DFT results

## Pd<sub>5</sub>Sb (C2/m)
r²SCAN results
⟨V<sub>Bader</sub>⟩(Pd): 15.5 Å³
⟨V<sub>Bader</sub>⟩(Sb): 16.7 Å³

## Rh<sub>2</sub>PdCu<sub>9</sub> (P4/mmm)
r²SCAN results
⟨V<sub>Bader</sub>⟩(Rh): 15.5 Å³
⟨V<sub>Bader</sub>⟩(Pd): 15.5 Å³
⟨V<sub>Bader</sub>⟩(Cu): 11.1 Å³